First-principles data

According to optB86b-vdW, TaNb5C3Se6 (Cm, No. 8) has a D(E) averaged from about 0.4 eV below to about 0.4 eV above EF of 0.253 states/eV per atom.

At the HSE06 level, Ti8FeCo3In4 intermetallic (P1, No. 1) shows a D(E) averaged from about 0.4 eV below to about 0.4 eV above EF of 0.461 states/eV per atom.

At the LDA+U level, Fe2Cr3Se8 (iron chromium selenide) (R3m, No. 160) shows a D(E) averaged from about 0.4 eV below to about 0.4 eV above EF of 0.277 states/eV per atom, a spin polarization P close to the Fermi level of 37.12 % and a max. atomic spin moment ms of 3.529 μB.

According to r2SCAN, In2Al6N5As3 (P3m1, No. 156) has a D(E) averaged from about 0.4 eV below to about 0.4 eV above EF of 0.141 states/eV per atom.

According to r2SCAN, SrCuO6I (P312) has a D(E) averaged from about 0.4 eV below to about 0.4 eV above EF of 0.552 states/eV per atom.

According to HSE06+D3(BJ), GaBi5 intermetallic (C2/c, No. 15) (at 6 GPa) has a D(E) averaged from about 0.4 eV below to about 0.4 eV above EF of 0.426 states/eV per atom.

According to r2SCAN, NiCo3Si8 (nickel cobalt silicide) (Cmmm, No. 65) has a D(E) averaged from about 0.4 eV below to about 0.4 eV above EF of 0.266 states/eV per atom.

According to r2SCAN+SOC, TaIrSi (tantalum iridium silicide) (Pnma, No. 62) has a D(E) averaged from about 0.4 eV below to about 0.4 eV above EF of 0.273 states/eV per atom.

According to rev-vdW-DF2, W2VMoS8 (tungsten vanadium molybdenum sulfide) (Imm2, No. 44) has a D(E) averaged from about 0.4 eV below to about 0.4 eV above EF of 0.304 states/eV per atom.

At the r2SCAN-L level, Ti2NbCo8Al (Fmmm) shows a D(E) averaged from about 0.4 eV below to about 0.4 eV above EF of 0.980 states/eV per atom.

According to mBEEF, Nb4WCr3N4 (niobium tungsten chromium nitride) (Amm2, No. 38) has a D(E) averaged from about 0.4 eV below to about 0.4 eV above EF of 0.352 states/eV per atom.

At the r2SCAN level, CuNbMo14 (Cmmm) (at 8 GPa) shows a D(E) averaged from about 0.4 eV below to about 0.4 eV above EF of 0.616 states/eV per atom.

According to LDA, Co2PdSe4 (cobalt palladium selenide) (P-1, No. 2) (C2/m order) has a D(E) averaged from about 0.4 eV below to about 0.4 eV above EF of 0.764 states/eV per atom.

According to WC, Ru4NiCu3Al8 intermetallic (Amm2, No. 38) (+1% biaxial strain in the (010) plane) has a D(E) averaged from about 0.4 eV below to about 0.4 eV above EF of 0.351 states/eV per atom.

At the PBEsol level, IrGa2O6 (Pnnm) (+1% uniaxial strain along [100]) shows a D(E) averaged from about 0.4 eV below to about 0.4 eV above EF of 0.495 states/eV per atom, an energy difference ΔE with respect to the unstrained lattice of 0.173 meV/atom and a longitudinal stress in uniaxial tension (+) or compression (−) of 0.814 GPa.

According to HISS, NbTe2 (niobium telluride) (P-6m2, No. 187) has a D(E) averaged from about 0.4 eV below to about 0.4 eV above EF of 0.647 states/eV per atom.